{"formula": "alpha-dirhodium trioxide", "xc": "derived from HSE06 under pressure (with r2SCAN's cells and pressures)", "drop in the HSE06 lowest direct gap relative to the band gap on expanding the volume by 1% [meV]": 2}